Simulation summary

transition-state theory with Eckart tunneling on ωB97M-V//ωB97X-D3(BJ) run on the gas-phase ligand exchange Ir(acac)(cod) + Al(CH3)3 → Ir(CH3)(cod) + Al(acac)(CH3)2, acac: acetylacetonate, cod: 1,5-cyclooctadiene (remark: not checked against measurements; a lower saddle may exist; overstated, as the saddle lies below the reactants; the pair may be trapped as a complex) finished: log10 of the reaction efficiency k/k_coll at 100 °C in the high-pressure limit = -0.1, log10 of the reaction efficiency k/k_coll at 200 °C in the high-pressure limit = -0.9, log10 of the reaction efficiency k/k_coll at 300 °C in the high-pressure limit = -1.8, log10 of the reaction efficiency k/k_coll at 400 °C in the high-pressure limit = -2.5
r2SCAN on r2SCAN+rVV10 geometries run on clean MgO(100) surface, reacted NF3 (split into FN (on Mg and O) and 2 × F (on Mg)), coverage 0.71 per nm² (remark: other products may be lower) finished: vacuum level with the adsorbate relative to that of the adsorbate-free surface = 1.23 eV